Simulation summary

- chlorine impurity at the (112̄1)[11̄00] symmetric tilt boundary in hexagonal close-packed ruthenium, substituting for Ru on the boundary plane, one solute atom per 0.84 nm²: r²SCAN (remark: this method missed its lab check) E_seg relative to a substitutional site in bulk Ru (negative if bound) -0.90 eV